InAl<sub>3</sub>N<sub>3</sub>P in Cm, neutral vacant nitrogen site (Va<sub>N</sub>) (site 2 of 3), 24-atom supercell
functional: PBEsol
average outward relaxation of the first-neighbor shell around the defect: 0.069 angstrom
maximum host-atom displacement: 1.331 angstrom

scandium yttrium nitride Sc<sub>4</sub>YN<sub>5</sub> in C2/m, (100)-oriented surface, 18.8 Å thick
functional: PBE
ionization potential: 3.81 eV

3R-MoSSe in R3m
functional: r2SCAN+rVV10
volume per atom: 19.2 Å³ per atom

yttrium scandium aluminum nitride YSc<sub>2</sub>Al<sub>2</sub>N<sub>5</sub> in C2/m, neutral hydrogen interstitial defect (H<sub>i</sub>), 30-atom supercell
functional: PBE
maximum site-projected spin moment: 0.107 μB

Pb3SnO4 in Pm, sheet, 1 layer
functional: r2SCAN
remark: doubtful
ionization potential: 5.17 eV

CdZn<sub>5</sub>Se<sub>5</sub>Te in Cm, neutral tellurium-on-zinc antisite (Te<sub>Zn</sub>) (site 2 of 5), 36-atom supercell
functional: PBEsol
remark: doubtful
theoretical widest gap in the density of states around E<sub>F</sub>: 0.281 eV

cubic BaZrO<sub>3</sub>
functional: PBE0@PBE
theoretical widest gap in the density of states around E<sub>F</sub>: 5.686 eV
theoretical energy gap between occupied and unoccupied states: 5.686 eV
expt.: band gap = 5.33 eV (cubic perovskite)

alpha-quartz GeO2 in P3221, neutral O vacancy, 27-atom cell
functional: HSE06@PBE
theoretical widest gap in the density of states around E<sub>F</sub>: 5.065 eV
theoretical energy gap between occupied and unoccupied states: 5.065 eV
expt.: undoped GeO2 (hexagonal, quartz type, P3121): band gap = 6.6 eV

intermetallic AuCuAl<sub>4</sub> in Cccm, neutral vacant gold site (Va<sub>Au</sub>), 36-atom supercell
functional: WC
N(E) within ~0.4 eV of E<sub>F</sub>: 0.363 states/eV per atom

Na2TiWO6 in R3
functional: PBE
length of lattice vector a: 5.457 angstrom
unit-cell edge length c: 13.56 angstrom
density: 5.322 g/cm³
average distance from each atom to its closest neighbor: 1.973 angstrom
Na–neighbour distance averaged over the 6 closest atoms: 2.510 angstrom

In2AlN2P in Cm
functional: r2SCAN
length of lattice vector a: 13.16 angstrom
length of lattice vector b: 3.671 angstrom
unit-cell edge length c: 8.699 angstrom
density: 5.178 g/cm³
average distance from each atom to its closest neighbor: 2.080 angstrom
lattice parameter β (conventional cell): 105.5 deg

Ti<sub>3</sub>C<sub>2</sub>F in P-4m2
functional: r2SCAN
compression modulus: 167 GPa

Zn<sub>2</sub>SiO<sub>4</sub> phase II, neutral vacant silicon site (Va<sub>Si</sub>), 28-atom supercell
functional: PBE
total magnetization of the cell: 4.001 μB
maximum site-projected spin moment: 0.662 μB

SnO2 in P3121, (0001) surface, 12.8 Å film
functional: HSE06@PBE
ionization potential: 8.79 eV
expt.: SnO2 (P42/mnm): ionisation energy = 7.9 eV (valence band maximum relative to vacuum)

Mg3WO6 in P21/c
functional: PBEsol
volume per atom: 10.2 Å³ per atom

niobium vanadium oxide NbVO<sub>5</sub> in Cm, (010)-oriented surface, 9.2 Å thick
functional: PBE0+D3(BJ)-ATM
theoretical bandgap: 3.97 eV